[r2SCAN] tetragonal AlPt5Ti (space group No. 123): DOS at EF = 0.33 per eV per atom
[r2SCAN] Sm2US5 (space group Pnma): average volume per atom = 22.3 Å^3/atom
[r²SCAN+rVV10] trigonal Nb3Cu2S6 (space group No. 156): mean Bader atomic volume of copper = 12.5 Å3, mean Bader atomic volume of niobium = 13.1 Å3, mean Bader atomic volume of sulfur = 21.0 Å3
[r2SCAN] orthorhombic GaAg5Y6 (space group No. 65): nearest-neighbour Y–Ga distance = 3.12 Å, nearest-neighbour Y–Ag distance = 3.13 Å
[HSE06] trigonal NiBa3Sb2O9 (space group No. 164): computed band gap = 2.08 eV
[r2SCAN] rhombohedral SnInRhSr (space group No. 160): energy width ΔE of the hyperbolic window = 0.00 eV, ⟨ε2^inter⟩ (800–2500 nm) = 21
[r²SCAN+U shifted to the HSE06 gap] orthorhombic MnSbO4 (space group No. 65): refractive index along the a axis at 589 nm = 2.09, refractive index along the b axis at 589 nm = 1.95, index of refraction along c at a wavelength of 589 nm = 2.24
[r2SCAN] tetragonal GaPtNi2 (space group No. 123): dNN(Ni–Ni) = 2.59 Å, nearest-neighbour Pt–Ga distance = 2.59 Å